First-principles data

Calculations on V$_\text{O}$ in baddeleyite-type hafnium oxide (O site with Hf coordination number 3 and average bond distance 2.08 Å, supercell moment 0 μB for charge +2, 1 μB for charge +1) with r²SCAN yield a generalised configuration coordinate offset ΔQ between the +2 and +1 charge states of 3.62 amu^½ Å and a peak atomic displacement for the +2/+1 charge-state pair of 0.21 Å.
Calculations on C$_\text{Si}$–V$_\text{Si}$ in silicon (spin magnetic moments of 1 and 0 μB in charge states -1 and -2, respectively) with DD-r2SCAN (remark: the spin is unsure) yield a generalised configuration coordinate offset ΔQ between the -1 and -2 charge states of 4.14 amu^½ Å and a peak atomic displacement for the -1/-2 charge-state pair of 0.42 Å.